Simulation summary

Compound	System	Method	Remark	Result
amorphous In-Ga-O with In:Ga = 2:1	In atom (bonded to 6 O; 2.67 Å from the defect) at interstitial H (charge -1; as a hydroxyl; nearest metals Ga at 2.6 Å, In at 2.7 Å, In at 2.7 Å, In at 2.8 Å and Ga at 3.0 Å)	r²SCAN	such values missed their lab check, which had only other elements; a learned potential made the glass; it may ionize in a larger cell; metals trap two of the electrons, and in HSE06 such forms are almost never as stable as charge +1	quadrupole coupling C_Q of ¹¹⁵In -193 MHz; field-gradient asymmetry η 0.58
non-crystalline In–Ga–Zn oxide with [In]:[Ga]:[Zn] = 2:3:1	In atom (bonded to 5 O at 2.05 to 2.52 Å), pristine, quenched model 8	r²SCAN with semicore states	such values missed their lab check, which had only other elements; a learned potential made the glass	quadrupole coupling C_Q of ¹¹⁵In 221 MHz
non-crystalline In–Ga–Zn oxide with [In]:[Ga]:[Zn] = 10:1:1	In atom (bonded to 6 O at 2.12 to 2.19 Å), pristine, quenched model 6	LAK on r²SCAN geometries	such values missed their lab check, which had only other elements; a learned potential made the glass	quadrupole coupling C_Q of ¹¹⁵In 86 MHz
amorphous In-Ga-Zn oxide (In:Ga:Zn = 3:1:1)	In atom (bonded to 6 O at 2.03 to 2.64 Å), defect-free, quenched sample 7	LAK on r²SCAN geometries	such values missed their lab check, which had only other elements; a learned potential made the glass	quadrupole coupling C_Q of ¹¹⁵In 206 MHz
amorphous In-Zn-O with In:Zn = 2:1	In atom (bonded to 6 O; 3.60 Å from the defect) at interstitial H (charge -1; as H on metal; nearest metals In at 1.8 Å, In at 1.9 Å, Zn at 2.9 Å, In at 3.0 Å and In at 3.2 Å)	LAK on r²SCAN geometries	such values missed their lab check, which had only other elements; a learned potential made the glass; usually not the lowest form at this charge	quadrupole coupling C_Q of ¹¹⁵In 107 MHz
In2O3 (amorphous)	In atom (bonded to 6 O at 2.09 to 2.43 Å), pristine, quenched model 5	r²SCAN with semicore states	such values missed their lab check, which had only other elements; a learned potential made the glass	quadrupole coupling C_Q of ¹¹⁵In -218 MHz
amorphous In-Zn-O with In:Zn = 5:1	In atom (bonded to 5 O; 3.89 Å from the defect) at interstitial H (charge -1; as H on metal; nearest metals In at 1.8 Å, In at 1.9 Å, In at 3.0 Å, In at 3.5 Å and Zn at 3.6 Å)	LAK on r²SCAN geometries	such values missed their lab check, which had only other elements; a learned potential made the glass; usually not the lowest form at this charge	quadrupole coupling C_Q of ¹¹⁵In 209 MHz
non-crystalline In–Ga–Zn oxide with [In]:[Ga]:[Zn] = 2:1:1	In atom (bonded to 6 O; 3.79 Å from the defect) at an O vacancy with one H 2.6 Å away (charge -1; as H on metal; the missing O was bonded to 1 In, 1 Ga and 2 Zn; the metals nearest to the vacant site are Ga at 1.6 Å, In at 1.7 Å, Zn at 2.2 Å, Zn at 2.3 Å and Zn at 3.6 Å)	r²SCAN	such values missed their lab check, which had only other elements; a learned potential made the glass; metals trap two of the electrons, and in HSE06 such forms are almost never as stable as charge +1	quadrupole coupling C_Q of ¹¹⁵In -160 MHz; field-gradient asymmetry η 0.71